Within DFT (r2SCAN), the (O_P + P_In) complex in zinc-blende InP (charge +3, C3v symmetry, local vibrational mode: the 2nd highest of 5 found about its light atoms, 2-fold degenerate) is found to have an isotope shift of the harmonic wavenumber (¹⁸O in place of ¹⁶O at the defect's O) of -1.8 cm-1.